| Formula | Symmetry | Case | Functional | Remark | Result |
|---|---|---|---|---|---|
| La2Pd4Ge3Si | P-4m2 | neutral Pd vacancy (site 1 of 3), 30-atom cell | optB88-vdW | - | density of states within about 0.4 eV of the Fermi energy 0.549 states/eV per atom |
| tau-MnAl | P4/mmm | Mg substituting for Mn, 1 in 16 | HSE | - | density of states within about 0.4 eV of the Fermi energy 0.383 states/eV per atom; spin polarization near EF -29.80 %; total spin magnetic moment of the cell 55.62 μB; largest on-site spin moment 4.134 μB |
| tetragonal palladium platinum germanide PdPtGe | I4̄m2 | cobalt replacing platinum, 12.5% Co | BLYP | - | density of states within about 0.4 eV of the Fermi energy 0.424 states/eV per atom |
| rhombohedral magnesium zinc mercury fluoride Mg₄Zn₃HgF₈ | R3̄m | - | GGA-PBEsol | - | density of states within about 0.4 eV of the Fermi energy 0.125 states/eV per atom; C11 84.13 GPa; C12 13.73 GPa; C13 4.16 GPa; C33 6.65 GPa; C44 -0.22 GPa |
| monoclinic zirconium titanium selenide ZrTiSe₄ | P2/m | silver replacing zirconium, 1 in 4 | HSE | - | density of states within about 0.4 eV of the Fermi energy 0.200 states/eV per atom |
| cubic titanium tin hydride Ti₃SnH | Pm3̄m | neutral tin-on-titanium antisite, 35-atom cell | r²SCAN | - | density of states within about 0.4 eV of the Fermi energy 0.813 states/eV per atom |
| IrMoO5 | Amm2 | Al substituting for Ir, 1 in 4 | GGA-PBEsol | doubtful | density of states within about 0.4 eV of the Fermi energy 0.323 states/eV per atom |
| Y4Co4Ga | C2/m | neutral Co vacancy (10-fold site), 27-atom cell | HSE12s | - | density of states within about 0.4 eV of the Fermi energy 0.529 states/eV per atom |
| cubic Co-Ag-Al compound CoAgAl₂ | Fm3̄m | neutral aluminum-on-silver antisite, 32-atom cell | GGA-PBEsol | - | density of states within about 0.4 eV of the Fermi energy 0.539 states/eV per atom |
| rhombohedral Nb-Mo compound Nb₂Mo₃ | R3̄m | neutral boron interstitial, 35-atom cell | WC | - | density of states within about 0.4 eV of the Fermi energy 0.573 states/eV per atom |
| trigonal La-Pt-Ni-In compound La₃Pt₂NiIn₃ | P31m | neutral native nickel interstitial, 27-atom cell | HSE | doubtful: the average over energy may be far from the value at the Fermi level itself, and can even change the other way | density of states within about 0.4 eV of the Fermi energy 0.513 states/eV per atom |
| Zn4Ge4TeSe3 | P3m1 | - | DFT-LDA | - | density of states within about 0.4 eV of the Fermi energy 0.343 states/eV per atom |